Calculated properties

Crystal & Symmetry & Case & Functional & Remark & Result \\
\hline
Ga$_4$NiRh$_2$La & R-3m, #166 & (10-10) surface plane, thickness t = 6.0 Å & BEEF-vdW & doubtful: it includes the strain energy of another functional's geometry & surface energy γ 1.37 J m-2 \\
Fr2KAlCl6 & Fm-3m & (110) surface, 15.0 Å film & r²SCAN & - & EA 1.75 eV \\
ordered Hf$_{0.25}$Ti$_{0.75}$Si & Pmc2$_1$, #26 & - & PBEsol & - & mean density of states in a window of roughly ±0.4 eV centred on E$_F$ 0.378 states/eV per atom \\
CuSrCl$_4$ & I4/mcm, #140 & - & r²SCAN & - & total magnetic moment per atom 0.17 Bohr magnetons per atom \\
GaZn$_2$LiSe$_4$ & I-42m, #121 & Ti dopant on a Ga site, sublattice concentration 1/4 & PBEsol & - & M$_{tot}$ per cell 1 Bohr magnetons; max. atomic spin moment m$_s$ 0.778 Bohr magnetons \\
CuPt$_3$ & R-3m, #166 & (11-20) surface plane, thickness t = 4.1 Å & HSE06 & - & mean density of states in a window of roughly ±0.2 eV centred on E$_F$ 0.782 states/eV per atom \\
TaTi2O6 & P42/mnm & (001) surface, 8.9 Å film & HSE06 & - & max. atomic spin moment m$_s$ 0.580 Bohr magnetons \\
α-TeO2 & P41212 & Pd substituting for Te, 1 in 8 & r²SCAN & - & substitutional energy 3.45 eV \\